DFT results

B3LYP-D4/C-PCM with 12 explicit outer waters predicts that [Ti(H₂PO₄)(OH)(H₂O)₄]+ in water (octahedral, doublet, ligand bound by 1 phosphoryl O, protonated at phosphoryl O ×2; ligand, in any protonation state: phosphate) has a mean titanium–phosphoryl oxygen bond length of 2.071 angstrom, an average titanium–hydroxide bond distance of 1.858 angstrom, a mean titanium–oxygen distance for inner-sphere water ligands of 2.144 angstrom, a total number of HBs donated to the outer solvating waters of 8 and a number of H-bonds accepted from outer-shell waters of 3.